Simulation summary

Ir2Rh2CoCa2B4 (Fmmm) by r2SCAN => DOS(EF) 0.41 per eV per atom
Ru3MnSc4 (I4/mmm) by r2SCAN => Sc-3d N(EF) per eV per Sc atom 0.47, Mn-3d N(EF) per eV per Mn atom 0.35, Ru-4d N(EF) per eV per Ru atom 0.28
Ba3InAlSi2 (Imm2) by r2SCAN => unscreened Drude plasma frequency ħω_p 2.09 eV, lowest unscreened intraband plasma energy over electric-field directions 0.63 eV, first (lowest) plasmon energy 10.48 eV, solar absorptance of an opaque sample 60 %, luminous transmittance of a 10 nm thick film 32 %, hyperbolic window width 0.27 eV
C21H15F2NO (P2_1) by r2SCAN+SOC => valence-band spin splitting 0.00 meV, conduction band spin-splitting energy 0.00 meV
Nb2BaO6 (P-31m) by r2SCAN+SOC => valence-band spin splitting 0.00 meV, spin-splitting parameter α of the valence band 0.00 eV Å, conduction band spin-splitting energy 0.00 meV, k-linear conduction-band spin-splitting coefficient 0.00 eV Å
CuPdHf (P4/nmm) by r2SCAN => imaginary part of the dielectric constant due to interband transitions at 0.5 eV 29, imaginary part of the dielectric constant due to interband transitions at 0.75 eV 18, imaginary part of the dielectric constant due to interband transitions at 1 eV 13, imaginary part of the dielectric constant due to interband transitions at 1.25 eV 15, imaginary part of the dielectric constant due to interband transitions at 1.5 eV 13, imaginary part of the dielectric constant due to interband transitions at 2 eV 15
RhCaSr (Cmce) by r2SCAN => formation energy per atom -0.24 eV/atom
NpIn2HgCl6 (R3) by r2SCAN+U => NN Np–Cl separation 2.62 Å, NN In–Cl separation 3.06 Å, NN Hg–In separation 3.47 Å
SnNb8 (I4/mmm) by r2SCAN => closest Nb–Nb contact distance 2.79 Å, NN Nb–Sn separation 2.93 Å
Rh6SrSb3As (P-6m2) by r2SCAN => 4s orbital population per As atom (occupied states) 1.6, occupied As 4s band centre relative to EF -12.64 eV, 4p orbital population per As atom (occupied states) 3.3, occupied As 4p band centre relative to EF -5.40 eV
ScSe2 (C2/m) by r2SCAN => energy separation between the two highest valence bands 0.63 eV
Ni5Al2Ge (I4/mmm) by r2SCAN => intensity reflection coefficient at 450 nm 45 %, intensity reflection coefficient at 550 nm 58 %, intensity reflection coefficient at 633 nm 60 %, intensity reflection coefficient at 650 nm 61 %